Simulation summary

| Formula | Symmetry | System | Functional | Remark | Result |
|---|---|---|---|---|---|
| monoclinic Rh2AsBi | P21/c | - | r²SCAN+SOC | - | density of states within about 0.4 eV of the Fermi energy 0.534 states/eV per atom |
| BaGaTaO5 | C2/c | P substituting for O (site 1 of 3), 1 in 20 | r2SCAN meta-GGA | - | total spin magnetic moment of the cell 1 μ_B; maximum atom-resolved spin moment 0.526 μ_B |
| orthorhombic NiZn2O4 | Imma | neutral V_{Zn} (6-fold site), relative to the pure elements, supercell of 28 atoms | r²SCAN-L | doubtful: it includes the strain energy of another functional's geometry | defect formation enthalpy ΔHf 5.00 eV |
| Zr3Ni2Si4 | C2/m | neutral Si vacancy (4-fold site), 27-atom cell | r2SCAN meta-GGA | - | density of states within about 0.4 eV of the Fermi energy 0.458 states/eV per atom |
| MgCdZn3Te5 | - | (010) film, ca. 9 Å thick, in the ordered crystal's own setting | HISS | - | electron affinity (EA) 3.02 eV |
| orthorhombic Pd13In3 | Amm2 | neutral V_{Pd} (site 5 of 7), 32-site supercell | r2SCAN meta-GGA | - | density of states within about 0.4 eV of the Fermi energy 0.741 states/eV per atom |
| BaSrCaRuO6 | F-43m | - | r²SCAN+D3(BJ) | not the ground state | formation energy per atom -2.44 eV/atom |
| tetragonal SrMg4Y3 | P4/mmm | Cd_{Mg}, 1 in every 16 substituted | PET-OMat-S (machine-learned potential) | - | substitution energy -0.56 eV |
| monoclinic Ga2TeS4 | C2/m | - | HSE06+D3(BJ) | doubtful: it includes the strain energy of another functional's geometry | ΔE_mix vs. C2/m Ga2Te5 and C2/m Ga2S5 -152.0 meV/atom |
| triclinic MnCl2Br2 | P-1 | - | PBEsol+DMFT | - | largest lasting magnetic moment of any d shell in the paramagnetic regime 3.242 μ_B; maximum instantaneous local moment of a d shell 3.452 μ_B |
| TiRuIrSn | I-4m2 | Al substituting for Sn, 1 in 8 | DFT (PBEsol) | - | density of states within about 0.4 eV of the Fermi energy 0.379 states/eV per atom |
| tetragonal Zr2Rh2Ag | P4/mbm | Hf_{Zr}, 1 in every 12 substituted | r²SCAN+SOC | - | density of states within about 0.4 eV of the Fermi energy 0.629 states/eV per atom |
| tetragonal CaAl2Se4 | I422 | (100)-oriented surface, thickness t = 7.4 Å | SCAN | - | calculated VBM–CBM gap 3.43 eV |
| monoclinic MgGeP2O8 | C2/m | neutral H_{i}, relative to the pure elements, supercell of 48 atoms | r2SCAN meta-GGA | - | defect formation enthalpy ΔHf 2.08 eV |
| cubic PdIn | Pm-3m | Bi_{Pd}, 1 in every 16 substituted | r²SCAN+SOC | - | substitution energy 3.38 eV |
| 2H-BaNiO3 | P63/mmc | Rh substituting for Ni, 1 in 6 | HSE06 hybrid DFT | - | substitution energy 0.52 eV |